Within rev-vdW-DF2 on r²SCAN+rVV10 geometries, one H2 molecule in densified amorphous SiO2 (at one cell's bottleneck, in a ring of 8 Si and 8 O atoms, centred 1.92 Å from the nearest atom of the undisturbed glass, closest contact H to O 2.18 Å) (remark: not checked against measurements; the glass is a bond-switching model) is found to have a barrier to permeation (highest point of the easiest path through the glass, relative to the free gas) of 0.86 eV and a barrier to diffusion (highest point of the easiest path through the glass, relative to the lowest site) of 1.00 eV. Within HSE06 on r²SCAN geometries, an O vacancy (charge +1; the missing O was bonded to 2 In and 2 Zn; nearest metals In at 2.2 Å, Zn at 2.4 Å, In at 2.5 Å, Zn at 2.6 Å and Ga at 3.7 Å) in low-density amorphous InGaZnO4 (5.24 g/cm³) (remark: not checked against measurements; a learned potential made the glass; this form is never the stable one in HSE06) is found to have a standard deviation of the whole ESR pattern from In, Ga and H hyperfine splittings of 325.2 mT, a standard deviation of the whole ESR pattern from In, Ga and H hyperfine splittings (without the nucleus that adds most) of 192.7 mT and a participation ratio of the spin (as a share of a cell of about 170 atoms) of 0.046. An N atom (in C6H16N, which has no bond to the surface; bonded to H and 3 C) of reacted NEt3 (turned into C6H16N (with H from the slab, with no bond to the surface)) on Ru(0001) surface with a monolayer of hydrogen adsorbed at fcc hollow sites (θ = 0.99 nm⁻²) was studied in r²SCAN+rVV10 (remark: other products may be lower), where its bond length N-H equals 1.05 Å, its bond length N-C equals 1.51 Å and its height above the adsorbate-free surface's top heavy atom equals 3.5 Å. An O atom (in O2S; bonded to S) of reacted SO2 (inserted into a surface Si-Si bond) on Si(100)-(2×1) with two H atoms per dimer, one at each end (θ = 0.85 nm⁻²) was studied in HSE06 ΔSCF on r²SCAN+rVV10 geometries (remark: its lab check passed, but had no case like this; other products may be lower), where its core-level O 1s binding energy (from the vacuum level of the adsorbate-free surface, calibrated to one measured line) equals 535.12 eV.